DFT results

With GGA-PBEsol, we obtain for the band of the antisymmetric deformation of CH3 bonded to C (mixed with the scissor of CH2 bonded to C and N; 13 modes per cell) at the reacting site after the step O-H* + Hf(NEt2)4 → O-Hf(NEt2)3* + HNEt2 on OH-terminated α-cristobalite SiO₂(101) with 4.9 single Si-OH groups per nm² (lateral cell size 1.6 nm²) (remark: not checked against measurements; the product may have lower forms; rough, from few k-points) an IR intensity per cell summed over both in-plane directions of 76 km/mol.
Calculations on the band of the bend of H bonded to Si and Sn (the higher in wavenumber of 2 such; one mode per cell) at the reacting site after the step SnH4(g) → SnH3* + H* (at neighbouring atoms of two dimers in one row (bare Si and bare Ge)) on clean Si(001)-2×1 (2.4 nm² cell) with r2SCAN+rVV10 (remark: not checked against measurements; the product may have lower forms) yield an absolute IR intensity A per cell (E-field perpendicular to the surface) of 0.5 km/mol.